At the N12 level, AgPtAs (F-43m) shows an electronic density of states near the Fermi level (within about 0.2 eV) of 0.465 states/eV per atom, an average band velocity magnitude at E_F of 7.261 10⁵ m/s, a second-order elastic constant C11 of 126.6 GPa, a second-order elastic constant C12 of 118.4 GPa, a second-order elastic constant C44 of -13.01 GPa and a Drude ħω_p (rms average over x, y and z) of 5.886 eV.
According to HSE06+D3(BJ), AsSeBr (R3m) has a ΔH_f of -0.3 eV/atom.